Computed values

## amorphous 1:1:2 indium-gallium-zinc oxide, H atom (neighbours Zn at 1.63 Å (which has 3 O), Zn at 1.82 Å (3 O); nearest O at 2.77 and 2.79 Å) at an O vacancy holding one H (charge 0; as H on metal; the missing O was bonded to 1 In and 2 Zn; nearest metals Zn at 1.7 Å, Zn at 2.0 Å, In at 2.3 Å, Zn at 3.0 Å and Zn at 3.1 Å)
HSE06 on r²SCAN geometries results
remark: not checked against measurements; a learned potential made the glass; this form is never the stable one in HSE06
¹H isotropic hyperfine coupling constant: 35.2 MHz
principal value of A(¹H) with the smallest magnitude: 32.2 MHz
second-strongest principal hyperfine coupling to the hydrogen-1 nucleus: 32.9 MHz
principal ¹H hyperfine coupling constant of greatest magnitude: 40.3 MHz